First-principles data

Q: What does DFT-r2SCAN give for CaPb$_{2}$SnTe$_{2}$S$_{2}$ (P2/m, No. 10)?
A: The mass per unit volume is 6.190 g/cc, the mean NN distance is 3.076 Å, the unit cell dimension a is 7.616 Å, the unit-cell parameter b is 4.379 Å, the c is 7.619 Å and the angle between the a and c axes of the conventional cell is 109.6 deg.

Task: estimate the DFT-PBEsol result for the (10$\bar{1}$1) surface of Nb$_{6}$Mn$_{7}$ (R$\bar{3}$m, No. 166) (thickness t = 8.2 Å).
Answer: DOS within ~0.2 eV of E$_{F}$ 1.331 states/eV per atom, spin polarisation of the electronic states near the Fermi level 5.84 % and max. atomic spin moment m$_{s}$ 3.254 Bohr magnetons